* single Bi atom on freestanding pristine monolayer 1H-MoSe2: rev-vdW-DF2 on r²SCAN+rVV10 geometries (remark: not checked against measurements; assumes that the spin changes freely) cross-layer diffusion barrier starting at the landing site 5.33 eV